DFT results

1. Σ3 [1$\bar{1}$0]((11 11 $\bar{1}$)/(115)) asymmetric tilt GB of fcc Ir: r2SCAN (remark: this method missed its lab check) γ$_{GB}$ 1.186 J m-2